O substituting for N (site 4 of 5) in ScAl4N5 (Cm) (1 in 15) was studied in DD-r²SCANH (remark: doubtful), where its net spin magnetisation per cell equals 0.250 μ_B and its max. atomic spin moment ms equals 0.043 μ_B.
Cl(O) (2-fold site) in MnHfAs2O8 (I-4m2) (site fraction 1/24) was studied in HSE (remark: not the ground state), where its computed largest gap near EF equals 1.982 eV, its computed energy separation between the highest filled and lowest empty states equals 1.982 eV, its net spin magnetisation per cell equals 14 μ_B and its max. atomic spin moment ms equals 4.489 μ_B.
Zr5GaSn2 (I4/mcm) was studied in r²SCAN, where its density of electronic states g(E) within roughly 0.4 eV on either side of the Fermi level equals 0.884 states/eV per atom.
MgZn5STe3Se2 (Pm) was studied in SevenNet-l3i5+D3(BJ) (machine-learned potential), where its volume equals 25.4 Å3/atom.
Within PET-OMat-S (machine-learned potential), the (100) surface of CaP3 (C2/m) (7.9 Å film) is found to have an E_surf of 0.92 J/m^2.
Within HSE, Ni(Pd) (next to 4 Cu, 5 Pd and 3 Y) in Y2Pd5Cu5 (Pmmm) (site fraction 1/10) is found to have a density of electronic states g(E) within roughly 0.4 eV on either side of the Fermi level of 0.266 states/eV per atom.
Within SCAN, Li4CuCl5 (R3m) (remark: doubtful: it includes the strain energy of another functional's geometry) is found to have a formation enthalpy of -1.77 eV/atom.
A (110) slab of IrIn2 (Fm-3m) (11.2 Å thick film) was studied in LDA (remark: doubtful), where its density of electronic states g(E) within roughly 0.2 eV on either side of the Fermi level equals 0.463 states/eV per atom.
Within r²SCAN+rVV10, a (010) slab of Ca2NiCuSn4 (Amm2) (10.9 Å thick film) is found to have an electron work function of 3.90 eV.
Within GGA-PBEsol, a neutral Al vacancy (5-fold site) in La3Au8Al3 (P-1) (28-atom cell) is found to have a density of electronic states g(E) within roughly 0.4 eV on either side of the Fermi level of 0.535 states/eV per atom.
Within r²SCAN+SOC, a neutral C vacancy (site 3 of 3) in Sn3Si4C3 (P1) (30-atom cell) is found to have a density of electronic states g(E) within roughly 0.4 eV on either side of the Fermi level of 0.182 states/eV per atom.
Within GGA-PBEsol, a (010)-oriented film of InSn5 (~14 Å thick ({110} of the parent tetragonal lattice)) is found to have an electron work function of 4.04 eV.